Computed values

transition-state theory with Eckart tunneling on PBE0-D3(BJ)//ωB97X-D3(BJ) gives the gas-phase ligand exchange ScCp3 + Al(CH3)3 → Sc(CH3)Cp2 + Al(CH3)2Cp (remark: not checked against measurements; overstated, as the saddle lies below the reactants) a log10 of the high-pressure-limit rate constant (cm³ molecule⁻¹ s⁻¹) at 100 °C of -14.9, a log10 of the high-pressure-limit rate constant (cm³ molecule⁻¹ s⁻¹) at 200 °C of -14.8, a log10 of the high-pressure-limit rate constant (cm³ molecule⁻¹ s⁻¹) at 300 °C of -14.7 and a log10 of the high-pressure-limit rate constant (cm³ molecule⁻¹ s⁻¹) at 400 °C of -14.7.
transition-state theory with Eckart tunneling on r2SCAN-D4//ωB97X-D3(BJ) predicts that the gas-phase oxidative addition Rh(Me-amd)(CO)2 + H2 → RhH2(Me-amd)(CO)2 (Me-amd: N,N'-dimethylacetamidinate) (remark: the same calculation in ωB97M-V missed its lab check on rates; may be far slower at low pressure) has a log10 of the high-pressure-limit rate constant (cm³ molecule⁻¹ s⁻¹) at 100 °C of -22.3, a log10 of the high-pressure-limit rate constant (cm³ molecule⁻¹ s⁻¹) at 200 °C of -20.1, a log10 of the high-pressure-limit rate constant (cm³ molecule⁻¹ s⁻¹) at 300 °C of -18.6 and a log10 of the high-pressure-limit rate constant (cm³ molecule⁻¹ s⁻¹) at 400 °C of -17.6.